Se in P3₁21 (+1.5% strain along [0001], no Poisson relaxation) was studied in DFT-LDA, where its strain energy equals 1.854 meV atom⁻¹ and its σ_uniaxial (tensile > 0) equals 1.682 GPa.

Within PET-OMat-S (machine-learned potential), CoAgCu2 in Pmm2 (-1.6% uniaxial strain along [001]) is found to have a strain energy of 1.177 meV atom⁻¹ and a σ_uniaxial (tensile > 0) of -1.720 GPa.

Within PET-OMAD-S (machine-learned potential), In6GaSb7 in R3m (+0.8% biaxial strain in the (0001) plane) is found to have a strain energy of 1.160 meV atom⁻¹ and a ⟨σ∥⟩ (tension positive) of 0.699 GPa.

An isolated sheet of CdSiSeTe₂ (-1% in-plane uniaxial strain perpendicular to the shortest lattice vector) was studied in GGA-PBE, where its strain energy equals 0.201 meV atom⁻¹ and its 2D uniaxial stress σ (positive in tension) equals -0.412 N/m.

InAlN2 in Pna21 (+1% uniaxial strain along [010]) was studied in MACE-MPA-0 (machine-learned potential), where its strain energy equals 0.756 meV atom⁻¹ and its σ_uniaxial (tensile > 0) equals 1.845 GPa.

InAl₂N₃ in Cmc2₁ (biaxially strained by +1.5% in the (001) plane) was studied in MACE-MPA-0 (machine-learned potential), where its strain energy equals 6.587 meV atom⁻¹ and its ⟨σ∥⟩ (tension positive) equals 5.590 GPa.

Within PET-OMat-S+D3(BJ) (machine-learned potential), MgZnSiGeO6 in R3 (+1.5% biaxial strain in the (0001) plane) is found to have a strain energy of 6.206 meV atom⁻¹ and a ⟨σ∥⟩ (tension positive) of 6.846 GPa.

NbTa₂VO₈ in Cmmm (biaxially strained by -2% in the (010) plane) was studied in GGA-PBEsol (remark: doubtful), where its strain energy equals 16.86 meV atom⁻¹.

Within MACE-MPA-0 (machine-learned potential), AlScGaInO₆ in Cm (biaxially strained by -0.75% in the (001) plane) is found to have a strain energy of 1.240 meV atom⁻¹ and a ⟨σ∥⟩ (tension positive) of -2.196 GPa.

Within PET-MAD-S 1.6 (machine-learned potential), HfNbO4 in P-4m2 (+2% biaxial strain in the (001) plane) is found to have a strain energy of 15.46 meV atom⁻¹ and a ⟨σ∥⟩ (tension positive) of 11.30 GPa.

Mg₃Sb₂ in P3̄m1 (biaxially strained by -0.75% in the (0001) plane) was studied in r²SCAN, where its strain energy equals 1.064 meV atom⁻¹ and its ⟨σ∥⟩ (tension positive) equals -0.870 GPa.

Within r²SCAN, InGa2AlSb4 in R3m (+3% uniaxial strain along [0001], other dimensions held) is found to have a strain energy of 8.527 meV atom⁻¹ and a σ_uniaxial (tensile > 0) of 2.897 GPa.